single H2 molecule on a suspended graphene membrane with a nanopore left by one missing six-membered ring and 6 oxygen atoms replacing the rim carbons, at the vdW adsorption minimum by r2SCAN+rVV10 -> centre-of-mass distance to the sheet's mid-plane 1.91 angstrom, COM-to-defect-center distance projected onto the sheet plane 0.12 angstrom, acute angle between the molecule's axis and the sheet's normal 18 degrees, Bader charge of the molecule 0.00 e, smallest separation between hydrogen in the molecule and oxygen in the sheet 3.05 angstrom, H-H bond length in the molecule 0.743 Å